Within DFT (r2SCAN), the (11-20) surface of KLaSSe (R3m) (6.5 Å film) is found to have an ionization potential (IP) of 4.3 eV.

Within DFT-PBEsol, a neutral Sn vacancy (site 1 of 3) in Ca2AgZn3Sn4 (P-4m2) (30-atom cell) (remark: doubtful: it relaxed to a cell whose proportions differ from the given one's by over 8%) is found to have an electronic DOS in a window of about ±0.4 eV centered on the Fermi energy of 0.347 states/eV per atom.